Simulation summary

According to r2SCAN meta-GGA, a substitutional Co impurity at the Nb site (Co_Nb) (5-fold site) in γ-Nb4N3 (space group I4/mmm) (1-in-20 replacement) has a lattice parameter a of 4.385 Å, a c-axis length of 8.603 Å, a mean dopant-site bond length (CN = 5) of 2.276 Å and a relative change in volume per atom of -0.644 %.